Calculated properties

Q: What does PBEsol on rescaled r2SCAN geometries give for interstitial C paired with W substituting for Mo in Mo in Im-3m (separated by 3.94 Å, 1 host atom adjacent to both, 6 Mo around C, 108-site supercell) (remark: not checked against measurements)?
A: The E<sub>bind</sub> (> 0 attractive, < 0 repulsive) is -0.032 eV.